{"compound": "2D TaOFCl (NbOI2 prototype), F top / Cl bottom", "system": "relaxed from a polar start", "method": "r2SCAN+rVV10", "remark": "this method missed its lab check; it has no polar well", "polar displacement of the metal atoms along the metal–oxygen chains [Å]": 0.000}